Computed values

We ran r2SCAN+rVV10 on tetragonal (P42/nmc) ZrO2:La with La at a cation-site fraction of 12.5% and compensating V_O at an O-site fraction of 3.12% (clamped to the polar phase's (111) plane at -2% biaxial strain, in its own lowest orientation, one quasi-random Zr28La4O62 cell) (remark: this method missed its lab check; the tetragonal cell is distorted, and is tetragonal only on average) and found that its energy relative to the antipolar Pbca film is -51.4 meV per formula unit.